DFT results

compound	space group	system	functional	result
Sc<sub>2</sub>RuAl	#225	(331)-oriented surface	r²SCAN+rVV10	γ<sub>surf</sub> 1.83 J/m^2
AlRhF<sub>6</sub>	#148	-	DD-r²SCANH with spin-orbit coupling	excess of the smallest direct bandgap over the fundamental bandgap at the DD-r2SCANH level 0.00 eV
Ba<sub>2</sub>PdAu	#59	-	r²SCAN	formation energy -0.69 eV/atom
BP:Be ([Be] = 10^19.05 cm⁻³, growth temperature 1100 °C, anion share 0.5)	-	-	VASP (PBEsol)	log10 of the p-type carrier density in 1/cm³ 18.97; acceptor transition level relative to the VBM 0.0710 eV; log10 of the solubility limit in cm⁻³ 19.55; supersaturation (μ − μ<sub>sat</sub>) -0.211 eV